Within HSE06, the La–Y complex (LaHf–YHf) in monoclinic HfO₂ (space group P2₁/c) (remark: the host may rearrange around La_Hf–Y_Hf(+1); a lower state of La_Hf–Y_Hf(+1) may be missing; the host may rearrange around La_Hf(+1)) is found to have a binding energy (positive if they attract) (La_Hf(+1) + Y_Hf(0) → La_Hf–Y_Hf(+1)) of 1.20 eV.
Sb on Si's site next to a vacancy of Si in zinc-blende SiGe (space group F-43m) (an ordered alloy) was studied in HSE06 (remark: Sb_Si–v_Si(0) can rearrange into a lower defect; Sb_Si–v_Si can rearrange into a lower defect), where its binding energy (positive if they attract) (Sb_Si(+1) + v_Si(-1) → Sb_Si–v_Si(0)) equals 0.49 eV.
Mg on Si's site next to interstitial Cu in alpha-quartz SiO2 (space group P3221) was studied in PBE0 (remark: Mg_Si–Cu_i can rearrange into a lower defect), where its binding energy (positive if they attract) (Mg_Si(-2) + Cu_i(+1) → Mg_Si–Cu_i(-1)) equals 2.97 eV.
Within HSE06, Al on Zr's site next to La on Zr's site in monoclinic ZrO2 (space group P21/c) is found to have a binding energy (positive if they attract) (Fermi level at mid-gap) of 0.39 eV and a binding energy (positive if they attract) (Fermi level at the conduction band's bottom) of 0.39 eV.
Within r2SCAN, As on Ga's site next to interstitial H in zinc-blende GaAs (space group F-43m) is found to have a binding energy (positive if they attract) (As_Ga(0) + H_i(+1) → As_Ga–H_i(+1)) of 1.27 eV and a binding energy (positive if they attract) (As_Ga(0) + H_i(-1) → As_Ga–H_i(-1)) of 0.99 eV.
Al on Hf's site next to interstitial H in HfZrO4 (space group Pc) (an ordered alloy) was studied in PBE0, where its binding energy (positive if they attract) (Al_Hf(0) + H_i(+1) → Al_Hf–H_i(+1)) equals 0.27 eV, its binding energy (positive if they attract) (Al_Hf(-1) + H_i(+1) → Al_Hf–H_i(0)) equals 0.80 eV and its binding energy (positive if they attract) (Al_Hf(-1) + H_i(-1) → Al_Hf–H_i(-2)) equals 0.00 eV.
Within HSE06, the Si–Si complex (SiHf–SiHf) in hafnon (HfSiO₄) (remark: Si_Hf–Si_Hf(+4) may not be converged; the host may rearrange around Si_Hf(+2)) is found to have a binding energy (positive if they attract) (Fermi level at the valence band's top) of 1.30 eV.
Within HSE06, the B–B complex (BSi–BSi) in diamond cubic Si (space group Fd3̄m) is found to have a binding energy (positive if they attract) (Fermi level at the valence band's top) of -0.51 eV, a binding energy (positive if they attract) (Fermi level at mid-gap) of -1.06 eV, a binding energy (positive if they attract) (Fermi level at the conduction band's bottom) of -1.06 eV and a binding energy (positive if they attract) (between neutral defects) of -0.51 eV.